InAlP2 (P-4m2), C-for-In substitution (CIn); HSE (remark: a charge may not be stable; this method missed its lab check); trap level Et − Ev (+/0) 1.40 eV; trap depth Ec − Et (+/0) 0.87 eV; trap level Et − Ev (0/-) 1.51 eV; trap depth Ec − Et (0/-) 0.76 eV
CH2CNHCH adsorbed on the Ni(111) surface; optB88-vdW//rev-vdW-DF2 (remark: the same calculation in rev-vdW-DF2 missed its lab check); E_f [CH4(g)/NH3(g)/H2(g) reference] 3.70 eV
the reaction CH3* → CH2* + H* on Si-terminated NiSi2(111) precovered with 5.2 CH3 per nm², 1.15 nm² cell; r2SCAN+rVV10//rev-vdW-DF2 (remark: the same calculation in rev-vdW-DF2 missed its lab check on clean surfaces' barriers); activation energy (Ea) relative to the adsorbed reactant state 1.64 eV; Ea of the reverse step, with the products adsorbed apart as the reference 0.84 eV; difference in gas-referenced transition-state energy between the covered and clean surfaces (covered − clean) -0.07 eV
ruthenium(IV) oxide (RuO2) (P4_2/mnm), P bound to the O vacancy, P with 3 O in its coordination shell, host Ru pushed out of the lattice sites, energy to create the vacancy included, P supplied by P2 gas, O removed to a pure O reservoir; r²SCAN (remark: not checked against measurements; run without spin, though r2SCAN would give the crystal moments); solution energy without ZPE correction 0.84 eV; solution energy E_sol including zero-point energy 0.93 eV
monoclinic zirconium dioxide, complex formed by a F-for-O substitution and a La-for-Zr substitution (FO–LaZr), charge +1, spin 1/2, on the O site with 3 Zr at a mean 2.09 Å, about C1 symmetry, nucleus: Zr with 7 O at 2.03 to 2.47 Å, 2.06 Å from the atom with the most spin; r2SCAN on HSE06 geometries (remark: a lower, rearranged state exists; the isotropic part is numerically unsure by about 3 MHz; the isotropic part lacks core polarization; in a test radical the isotropic part was over 25% off the all-electron value); ⁹¹Zr Fermi contact term A_iso 11.5 MHz
the reaction HCHO* → HCO* + H* on Mo(110) precovered with 2.7 CH2CHCH2 per nm², 1.12 nm² cell; optB88-vdW//rev-vdW-DF2 (remark: not checked against measurements); reaction energy relative to isolated adsorbed species, without coadsorbate interactions -0.58 eV
4H-SiC(0001), with one OH on each top Si atom, ordered monolayer of the silanetriol C6H3F5O3Si (O-H* + R-Si(OH)3 → O-Si(OH)2R* + H2O, R = pentafluorophenyl), 3.05 molecules per nm², 1 per cell; rev-vdW-DF2 (remark: this kind of calculation missed its lab check; on the hexagonally stacked one of this polytype's two terraces; the silanes aren't cross-linked); molecular layer thickness, taken as the vertical distance from the uncoated surface's top atom to the layer's top atom, H not counted 6.1 Å
clean bixbyite Y2O3(111), ligand transfer O* + SO2Cl2 → O-SO2Cl* + Cl*, which hands Cl to a top Y atom (originally bonded to 5 O), simulation cell with a 1.94 nm² cross-section parallel to the surface; HSE06-D3(BJ)//r2SCAN+rVV10 (remark: not checked against measurements; the ligand ends on another atom); energy of reaction at the most stable site found, referenced to the separated reactants -4.74 eV